DFT (LDA) run on ordered Zr0.25Ti0.75Se2 (P-3m1) (remark: doubtful: it includes the strain energy of another functional's geometry) finished: formation energy = -1.16 eV per atom
DFT-HSE06 run on ordered In0.4Al0.6P0.2As0.8 (Cm), (010)-oriented surface, 8.2 Å film finished: theoretical band gap = 1.87 eV
DFT-PBEsol run on ordered CsK0.5Rb0.5Te3 (Cm) finished: formation energy = -0.72 eV per atom
HSE06@PBE run on KCNS, (010) film, about 13 Å thick, with Se for the outermost S finished: theoretical band gap = 5.14 eV